α-cristobalite SiO2(101) with 4.9 single silanols per nm², band of the O-H stretch of OH bonded to Si (2 modes per cell) at the reacting site after the step Ga-O-H* + HfCl4 → Ga-O-HfCl3* + HCl (earlier: GaMe3 binds at O-H and loses Me as CH4, then H2O replaces the grafted group's Me with OH, releasing CH4 (twice)), 1.6 nm² cell
functional: DFT-PBEsol
remark: not checked against measurements; another conformer than in r2SCAN+rVV10; the product may have lower forms
infrared intensity (per cell, field normal to the surface): 9.4 km/mol

(2×1)-reconstructed Si(100) surface with each dimer atom capped by a single H, band of the C-C stretch of CH bonded to two C and Hf (mixed with the bend of CH bonded to two C and Hf; C-C stretch of CH3 bonded to C; the 3rd highest in wavenumber of 3 such; one mode per cell) at the reacting site after the step Si-H* + Hf(MeCp)2Me(OMe) → Si-Hf(MeCp)2(OMe)* + CH4, cell area 1.2 nm²
functional: rev-vdW-DF2
remark: not checked against measurements; the product may have lower forms
infrared intensity (per cell, field normal to the surface): 0.0 km/mol

hydroxylated (0001) surface of α-Al2O3 at a bridging OH coverage of 15.3 nm⁻², band of the bend of OH bonded to two Al (the 2nd highest in wavenumber of 3 such; 3 modes per cell) at the reacting site after the step Ru(chd)(CO)3 → Ru(chd)(CO)2* + CO (chd = 1,3-cyclohexadiene), cell area 1.4 nm²
functional: DFT-PBEsol
remark: not checked against measurements; the product may have lower forms; less sure, as it couples to atoms that were held
infrared intensity (per cell, field normal to the surface): 33 km/mol

β-Si3N4(0001) with 6.0 NH2 and 6.0 NH per nm², band of the wag of NH2 bonded to N (one mode per cell) at the reacting site after the step N-MoF5* + N2H4 → N-MoF4(NHNH2)* + HF (earlier: MoF6 binds at N-H and loses F as HF; one surface proton had also moved), 1.5 nm² cell
functional: r²SCAN+rVV10
remark: not checked against measurements; the product may have lower forms
infrared intensity (per cell, field normal to the surface): 240 km/mol

amorphous InGaZnO4 with 6.9 OH per nm², band of the bend of OH bonded to Ga (the lower in wavenumber of 2 such; one mode per cell) at the reacting site after the step O-H* + AlMe3 → O-AlMe2* + CH4, 1.2 nm² cell
functional: DFT-PBEsol
remark: not checked against measurements; one small patch, and a learned potential made the glass; the product may have lower forms; rough, from few k-points
infrared intensity (per cell, summed over both in-plane directions): 200 km/mol

hydroxylated monoclinic HfO2(-111), with 2.3 terminal OH and 2.3 bridging OH per nm², band of the Si-C stretch of CH2 bonded to C and Si (one mode per cell) at the reacting site after the step O-H* + Si(nPr)Cl3 → O-Si(nPr)Cl2* + HCl, 1.3 nm² cell
functional: rev-vdW-DF2
remark: not checked against measurements; the product may have lower forms
infrared intensity (per cell, field normal to the surface): 8.8 km/mol